interphase-boundary diffusion of P along coincidence-matched Ir(111)/O-terminated α-quartz SiO<sub>2</sub>(0001) (near-coincidence 13:4 cell, rotated through 13.9°, SiO<sub>2</sub> layer under -0.4% and -0.4% in-plane strain) was studied in RPBE (remark: the same calculation in r2SCAN missed its lab check; an idealized interface; metastable, as the host can rebuild around the defect), where its ΔE of the P interstitial or interstitialcy vs. the most stable P configuration there equals 0.00 eV.